{"compound": "Ge₂S₃Se", "space_group": "Cm", "method": "rVV10", "mean interatomic distance between sulfur and its 2 nearest neighbouring atoms [Å]": 2.274}
{"compound": "Rb₄Au₄Se₂TeS", "space_group": "Imm2", "method": "HSE06", "mean interatomic distance between sulfur and its 2 nearest neighbouring atoms [Å]": 2.317}
{"compound": "Ba₂Ag₂S₃O", "space_group": "Fmmm", "method": "r²SCAN", "mean interatomic distance between sulfur and its 2 nearest neighbouring atoms [Å]": 2.483}
{"compound": "Pb₃Zn₂SeSTe₃", "space_group": "Cm", "method": "PBEsol", "mean interatomic distance between sulfur and its 2 nearest neighbouring atoms [Å]": 2.330, "mean interatomic distance between selenium and its 2 nearest neighbouring atoms [Å]": 2.433}